{"formula": "V_In near the Al2O3/In0.5Ga0.5As(110) interface", "case": "2.6 Å into the In0.5Ga0.5As from interface 2, the lower (110) face of In0.5Ga0.5As against Al2O3, at a site bonded to 4 As", "xc": "HISS", "remark": "one site in one model; includes a wider rearrangement of the stack; the carrier is trapped on other atoms nearby; the defect moves or rebonds away from this site; not converged with the cell's size; an unsure charge correction; the same calculation in HSE06 missed its lab check", "effective correlation energy U (charge -1) [eV]": 2.47}
{"formula": "diffusion of the pair of substitutional Sb and a vacancy on Si sites in bulk fluorite NiSi2", "xc": "r2SCAN", "remark": "not checked against measurements", "migration barrier [eV]": 1.58}
{"formula": "clean adatom-covered Ge(111)-(2×2) surface", "case": "reaction SnCl4(g) → SnCl3* + Cl* (dissociative adsorption; SnCl3 goes to the Ge rest atom and Cl to the Ge adatom) at an adatom and the nearest rest atom (bare Ge and bare Ge), 1.66 nm² cell", "xc": "HSE06-D3(BJ)//r²SCAN+rVV10", "remark": "not checked against measurements", "adsorption energy before reaction (negative if bound) [eV]": -1.46, "reaction energy (from the separated reactants to the product) [eV]": -2.40}
{"formula": "Mn diffusion along the Σ11 (332)[1-10] symmetric tilt grain boundary in fcc Cu", "xc": "r2SCAN", "remark": "this method missed its lab check", "energy of the substitutional Mn above the most stable state of Mn there [eV]": 0.00, "energy of the pair of substitutional Mn and a vacancy on Cu sites above the most stable state of Mn there [eV]": 0.27, "energy of the Mn interstitial or interstitialcy above the most stable state of Mn there [eV]": 0.75}
{"formula": "OH-terminated monoclinic ZrO2(001) (7.5 bridging OH nm⁻²)", "case": "band of the bend of OH bonded to Mo and two Zr (the lower in wavenumber of 2 such; one mode per cell) at the reacting site after the step O-H* + MoO2Cl2 → O-MoO2Cl* + HCl, 1.1 nm² cell", "xc": "r²SCAN+rVV10", "remark": "not checked against measurements; the product may have lower forms; less sure, as it couples to atoms that were held", "infrared intensity (per cell, field normal to the surface) [km/mol]": 1.9}
{"formula": "amorphous In-Zn oxide (In:Zn = 5:1)", "case": "Zn atom (bonded to 4 O at 1.91 to 2.01 Å), defect-free, quenched sample 5", "xc": "r²SCAN with semicore states", "remark": "such values missed their lab check; a learned potential made the glass", "quadrupole coupling C_Q of ⁶⁷Zn [MHz]": -20.7}
{"formula": "cleavage of Si2Cl6* into SiCl2SiCl3* and Cl* on CoSi(100) with Co/Si termination and 1.9 preadsorbed EtCp per nm²", "case": "1.56 nm² cell", "xc": "RPBE//rev-vdW-DF2", "energy of the transition state relative to the gas-phase reactant [eV]": 0.72}
{"formula": "reaction Ni(dmap)2* → Ni(CH3N(CH3)CH2C(CH3)O)(dmap)* + H* on Al/Ni-terminated NiAl(110) precovered with 1.2 dmap per nm²", "case": "1.64 nm² cell, dmap: 1-dimethylamino-2-propoxide", "xc": "harmonic transition-state theory on rev-vdW-DF2", "remark": "this method missed its lab check on clean surfaces' barriers; the layer has a lower arrangement that the search missed; the search may have missed a lower arrangement of the layer; any barrier to entering the layer is left out; may be too fast, as any rise to the separated fragments isn't counted", "log10 of the reaction probability per collision from the gas (300 °C, if the layer doesn't block it)": -1.8}
{"formula": "ordered ZnSe0.25S0.75", "sg": "P-43m, #215", "case": "Si incorporated on the S sublattice, an ordered alloy", "xc": "DD-RSH-CAM", "remark": "a charge may not be stable", "transition level above valence band (+2/+1) [eV]": 1.13, "transition level below conduction band (+2/+1) [eV]": 2.58, "transition level above valence band (+1/0) [eV]": 1.16, "transition level below conduction band (+1/0) [eV]": 2.55}
{"formula": "a Ga dangling bond (backed by two Sb and one O) near the interface of Al2O3 on Ga-terminated GaSb(001)", "case": "0.2 Å into the GaSb from interface 1, the upper cation-terminated (001) face of GaSb against Al2O3, total charge +1, reaction: Ga-H + H on an anion → bare Ga + H2", "xc": "HISS", "remark": "one path at one site in one model; the reactants have a lower arrangement; not checked against measurements", "forward barrier [eV]": 0.45, "reaction energy (final less initial state) [eV]": 0.12}
{"formula": "substitutional magnesium at the Hf site in the 180° polarization domain wall lying on (100) in Pca2_1 Hf0.5Zr0.5O2", "case": "with the tetragonal pattern reversed and the polar layers in register, cations ordered in planes that alternate along c, charge -2, defect at (0, 0, 0) of the non-polar parent's cell, one defect per 51 Å² of wall", "xc": "PBEsol on r²SCAN+rVV10 geometries", "remark": "not checked against measurements; uncorrected for its images' field, which can attract the wall", "size of its energy difference between the two domains [eV]": 0.009}
{"formula": "TiSi2", "sg": "Cmcm", "case": "Al migration by the interstitial mechanism, axes a < c < b", "xc": "r2SCAN", "magnetic moment of Al (at the transition state) [μB]": 0, "relaxation volume (at the transition state) [Å³]": 25.9, "shortest Al-Si distance (at the transition state) [Å]": 2.28, "shortest Al-Ti distance (at the transition state) [Å]": 2.52}
{"formula": "isolated Na adatom on the clean p(2×2) buckled-dimer Si(100) surface", "xc": "r²SCAN+rVV10", "remark": "probably depends on the cell's size", "distance to the nearest Si atom (at its lowest site) [Å]": 3.14, "height above the clean surface's outermost atom (at its lowest site) [Å]": 0.99, "Bader charge (at its lowest site) [e]": 0.87, "magnitude of its Hirshfeld spin moment (at its lowest site) [μB]": 0.00}
{"formula": "a-InGaZnO4 at a low density of 5.53 g/cm³", "case": "O atom (bonded to 1 In and 2 Ga; 3.46 Å from the defect) at an O vacancy with one H 2.5 Å away (charge -1; as H on metal; the missing O was bonded to 4 In; the metals nearest to the vacant site are In at 1.9 Å, In at 2.0 Å, In at 2.5 Å, In at 2.7 Å and Ga at 3.6 Å)", "xc": "r2SCAN", "remark": "such values missed their lab check; a learned potential made the glass; metals trap two of the electrons, and in HSE06 such forms are almost never as stable as charge +1; includes a lasting rearrangement of the glass", "quadrupole coupling C_Q of ¹⁷O [MHz]": 5.84, "field-gradient asymmetry η": 0.21}
{"formula": "Rh(C2H4)2(acac) adsorbed on Rh(111) precovered with 7.6 CO per nm²", "case": "1.57 nm² cell, acac: acetylacetonate", "xc": "r²SCAN+rVV10//rev-vdW-DF2", "remark": "the same calculation in rev-vdW-DF2 missed its lab check on clean surfaces; the slab's lower magnetic state isn't used", "adsorption energy (negative if bound) [eV]": -2.57}
{"formula": "an extra K atom in amorphous Sc2O3", "case": "charge +1, mean over cells' lowest sites", "xc": "r2SCAN", "remark": "a learned potential made the glass", "Bader charge of K [e]": 0.80, "net spin moment [μB]": 0.0}
{"formula": "the reaction Al(iPr-amd)I2* → Al(iPr-amd)I* + I* on Al/Cu-terminated θ-CuAl2(101)", "case": "iPr-amd: N,N'-diisopropylacetamidinate", "xc": "r²SCAN+rVV10//rev-vdW-DF2", "remark": "the same calculation in rev-vdW-DF2 missed its lab check", "activation barrier from the adsorbed reactant [eV]": 0.10, "energy of the transition state relative to the gas-phase reactant [eV]": -1.41}
{"formula": "Ta2AlC", "sg": "P63/mmc", "case": "Ir migration by the vacancy mechanism, on Al's site, paired with a vacancy of Al", "xc": "PBEsol on r²SCAN geometries", "remark": "not checked against measurements", "solute-vacancy binding energy (positive if they attract) [eV]": -0.03}
{"formula": "α-Al2O3", "sg": "R-3c", "case": "C on O's site next to Zn on Al's site, charge 0, spin 1/2, about C1 symmetry, nucleus: O with 4 Al at 1.83 to 1.98 Å, 2.5 Å from the atom with the most spin", "xc": "r²SCAN on HSE06 geometries", "remark": "this charge is never the stable one", "quadrupole coupling eQVzz/h of ¹⁷O [MHz]": 2.54, "net spin on the atom (in its Voronoi cell) [electrons]": 0.056}
{"formula": "the reaction AlH(CH3)* → Al(CH3)* + H* on Al/Ru-terminated RuAl(110)", "xc": "r²SCAN+rVV10//rev-vdW-DF2", "remark": "the same calculation in rev-vdW-DF2 missed its lab check; the slab's lower magnetic state isn't used; the top lies below the separated reactants or products", "activation barrier from the adsorbed reactant [eV]": 0.06}
{"formula": "aqueous [Sn(C2O4)2]²⁻", "case": "distorted seesaw, singlet, ligand bound by 4 carboxyl O; ligand, in any protonation state: oxalate", "xc": "B3LYP-D4/C-PCM with no outer waters", "highest harmonic wavenumber [cm-1]": 1680}
{"formula": "Si-O scission by HF with HOAc (aqueous, SiO2 modeled as the cluster Si(OSiH3)F2-OSiH3)", "case": "3 further explicit waters, etchant at 1 mol/L, its parts already together, associative path", "xc": "r²SCAN-D4/SMD//B3LYP-D4", "remark": "this method missed its lab check", "Gibbs energy of the product complex relative to the separated reactants (25 °C) [kJ/mol]": 24.0}
{"formula": "α-cristobalite SiO2(101) with a single-silanol density of 4.9 nm⁻²", "case": "band of the C-C stretch of CH3 bonded to C (mixed with the skeletal bend at C bonded to three C and Hf; 2 modes per cell) at the reacting site after the step O-H* + Hf(MeCp)2Me(OMe) → O-Hf(MeCp)2Me* + MeOH, 1.6 nm² cell", "xc": "r²SCAN+rVV10", "remark": "such values missed their lab check in r2SCAN+rVV10; the product may have lower forms", "harmonic wavenumber of the band's lowest mode [cm-1]": 639, "harmonic wavenumber of the band's highest mode [cm-1]": 643}
{"formula": "cleavage of the Ge–Ge bond in Ge(OH)F2-GeH3 (Ge cluster model) by F⁻ in aqueous solution", "case": "3 further explicit waters, etchant at 1 mol/L, associative path", "xc": "PBE0-D3(BJ)/SMD//B3LYP-D4", "remark": "this method missed its lab check", "Gibbs energy of the reactant complex relative to the separated reactants (25 °C) [kJ/mol]": 27.6, "Gibbs energy of the first transition state relative to the separated reactants (Ge-F forms and Ge-O forms, 25 °C) [kJ/mol]": 95.7, "Gibbs energy of the first intermediate relative to the separated reactants (adduct, 25 °C) [kJ/mol]": 42.0, "Gibbs energy of the second transition state relative to the separated reactants (Ge-Ge breaks, 25 °C) [kJ/mol]": 142.6, "Gibbs energy of the second intermediate relative to the separated reactants (with the bond broken and a new group on the center, 25 °C) [kJ/mol]": 122.2, "Gibbs energy of the third transition state relative to the separated reactants (2 H transfers, 25 °C) [kJ/mol]": 120.9}